Computed values

Calculations on a single B atom inserted into amorphous WSi₂ (in one cell, at the highest saddle of the easiest endless path, with nearby atoms Si 1.96, W 2.08, W 2.13, W 2.18 Å away, without zero-point energy) with RPBE on rescaled r2SCAN geometries (remark: not checked against measurements; the glass itself settled at a site, which makes this unsure; a site's energy may be too low, if the glass itself settled; a most stable site has a host atom moved to another place, and a lower one may have been missed; for H in metallic glasses such barriers are mostly above the measured ones; a learned potential made the glass) yield an activation energy of diffusion of 2.19 eV.
Calculations on a single F atom inserted into amorphous W₆₄B₂₀N₁₆ (in one cell, at the highest saddle of the easiest endless path, with nearby atoms B 1.95, W 2.01, W 2.10 Å away, without zero-point energy) with RPBE on rescaled r2SCAN geometries (remark: not checked against measurements; a site's energy may be too low, if the glass itself settled; a most stable site has a host atom moved to another place, and a lower one may have been missed; one hop may have a higher saddle; for H in metallic glasses such barriers are mostly above the measured ones; a learned potential made the glass) yield an activation energy of diffusion of 3.66 eV.